Calculations on rhombohedral ScLaP₂ (#166) with r²SCAN yield a ΔE_f of -1.7 eV atom⁻¹.
With LDA (VWN), we obtain for rhombohedral TmLiS₂ (#166) a density of states within about 0.2 eV of the Fermi energy of 3.481 states/eV per atom, a mean carrier speed at the Fermi energy of 0.439 10⁵ m/s, a spin polarization near E_F of -93.38 % and a largest on-site spin moment of 1.619 μ_B.
Calculations on hexagonal VSe (#194) (+2% equibiaxial strain in (0001)) with GGA-PBEsol (remark: not the ground state) yield a calculated bandgap energy of 0.0 eV.
Calculations on monoclinic Cd₂AuAg₇Sb (#8) with rMS-RPBEl (remark: doubtful: it includes the strain energy of another functional's geometry) yield a ΔE_f of -0.1 eV atom⁻¹.
Calculations on tetragonal MgRb₂H₄ (#139) with BEEF-vdW yield a conduction-band effective mass of 0.48 m₀.
Calculations on cubic MoSrS₃ (#221) (6 GPa) with MACE-MPA-0 (machine-learned potential) yield a cell volume per atom of 20 A^3/atom.
With LDA, we obtain for tetragonal CuO (#131) (+4.5% shear deformation between [001] and [100]) a density of states within about 0.2 eV of the Fermi energy of 0.550 states/eV per atom and a mean carrier speed at the Fermi energy of 3.020 10⁵ m/s.
Calculations on monoclinic Ti₂SSe₃ (#11) with TM (remark: doubtful: it includes the strain energy of another functional's geometry) yield a relative energy vs. Pmm2 ordering of -4.626 meV atom⁻¹.